Simulation summary

| formula | space group | system | theory | remark | electronic density of states near the Fermi level (within about 0.4 eV) [states/eV per atom] |
|---|---|---|---|---|---|
| CrLa2CaO6 | No. 148 | Cl_{O}, 1 in 18 | rMS-RPBEl | doubtful: the cells may differ in a second way, such as a distortion that only some of them made, so their differences needn't come from the stated change | 0.189 |
| Bi3Zr4 | No. 220 | Zr_{i}^×, 28-atom cell | r2SCAN | - | 0.661 |